[r²SCAN+D3(BJ)] ZrSn3Se8 in P2/m, In substituting for Sn (site 1 of 2), 1 in 9: average DOS within approximately ±0.4 eV of the Fermi level = 0.411 states/eV per atom
[r2SCAN] LaO₄Pd₂ in I4₁/a: average DOS within approximately ±0.4 eV of the Fermi level = 0.540 states/eV per atom
[HSE12] Pd2Si in P31m, Sc substituting for Pd (4-fold site), 1 in 18: average DOS within approximately ±0.4 eV of the Fermi level = 0.156 states/eV per atom
[HSE06] C₂N₃Nb₃Ta₂ in P3m1: average DOS within approximately ±0.4 eV of the Fermi level = 0.352 states/eV per atom
[r2SCAN] CeCuOS in P4/nmm: average DOS within approximately ±0.4 eV of the Fermi level = 0.695 states/eV per atom, electron spin polarization in an energy window around EF = 97.77 %, maximum atom-resolved spin moment = 0.942 μ_B
[r²SCAN+rVV10] Co₅Ni₃Si₄ in Pm, Sb on the Si site (site 4 of 4), 1 of 8 replaced: average DOS within approximately ±0.4 eV of the Fermi level = 0.760 states/eV per atom
[MS-B86bl] BaGe₂PdSi in I4mm: average DOS within approximately ±0.4 eV of the Fermi level = 0.345 states/eV per atom
[SOGGA11] CaLaSe₂ in P4/mmm, K on the La site, with 25% potassium: average DOS within approximately ±0.4 eV of the Fermi level = 0.275 states/eV per atom